Computed values

Within r2SCAN+rVV10, a short-circuited Rh(111)/Hf₀.₅Zr₀.₅O₂(001)/Rh(111) capacitor with a polar Pca2_1 film (8 cation planes thick, ordered alloy, fcc Rh strained to fit the film, abrupt single-domain model, polarization counted from cubic fluorite) (remark: the same calculation in HSE06 missed its lab check; the electrode is strained by up to 5.4%) is found to have a hole barrier (interface that the polarization points toward) of 1.83 eV.

an orthorhombic (Pca2_1) HfO₂(001) ferroelectric capacitor with C-terminated TaC(111) electrodes at zero bias (8 cation planes thick, rock-salt TaC strained to fit the film, single domain, polarization counted from cubic fluorite) was studied in r2SCAN+rVV10 (remark: the same calculation in HSE06 missed its lab check; an electrode reconstructed; an interface reacted), where its hole barrier (interface that the polarization points toward) equals 1.62 eV.

Within HSE06 band edges on the r2SCAN+rVV10 line-up, an orthorhombic (Pca2_1) HfO₂(001) ferroelectric capacitor with N-terminated NbN(111) electrodes at zero bias (8 cation planes thick, rock-salt NbN strained to fit the film, abrupt single-domain model, polarization counted from cubic fluorite) (remark: this method missed its lab check; an electrode reconstructed) is found to have a hole barrier (interface that the polarization points toward) of 1.45 eV.